compound  space group  case  method  remark  isotropic ²⁹Si hyperfine parameter A$_{iso}$ [MHz]  anisotropic ²⁹Si hyperfine constant b (A∥ = a + 2b) [MHz]
diamond cubic silicon  Fd$\bar{3}$m  Vac$_{\mathrm{Si}}$-Bi$_{\mathrm{Si}}$ complex, charge +1, spin 1, about Cs symmetry, nucleus: Si with 4 Si at 2.35 to 2.36 Å, 5.89 Å from the atom with the most spin, mean of 2 alike  DD-PBE0 on HSE06 geometries  the ground state is unsure; the isotropic part lacks core polarization  -4.91  -0.89